formula	space group	functional	result
LaCoGe	P4/nmm	r²SCAN	rms displacement of La along c at 298 K 0.085 Å; rms displacement of La perpendicular to c at 298 K 0.083 Å; rms displacement of Co along c at 298 K 0.096 Å; rms displacement of Co perpendicular to c at 298 K 0.084 Å; rms displacement of Ge along c at 298 K 0.091 Å; rms displacement of Ge perpendicular to c at 298 K 0.080 Å
Ba4 I2 Se1 Te1	P2/m	r²SCAN+rVV10	root-mean-square displacement of selenium atoms along a at 298 K 0.117 Å; root-mean-square displacement of selenium atoms along b at 298 K 0.113 Å; rms displacement of Se along c at 298 K 0.128 Å; root-mean-square displacement of iodine atoms along a at 298 K 0.135 Å; root-mean-square displacement of iodine atoms along b at 298 K 0.130 Å; rms displacement of I along c at 298 K 0.122 Å
Gd5 O12 V2	C2	r²SCAN+U	root-mean-square displacement of oxygen atoms along a at 298 K 0.075 Å; root-mean-square displacement of oxygen atoms along b at 298 K 0.076 Å; rms displacement of O along c at 298 K 0.079 Å
RbNH2SO3	Pbca	r²SCAN	root-mean-square displacement of rubidium atoms along a at 298 K 0.145 Å; root-mean-square displacement of rubidium atoms along b at 298 K 0.146 Å; rms displacement of Rb along c at 298 K 0.146 Å; root-mean-square displacement of nitrogen atoms along a at 298 K 0.144 Å; root-mean-square displacement of nitrogen atoms along b at 298 K 0.131 Å; rms displacement of N along c at 298 K 0.156 Å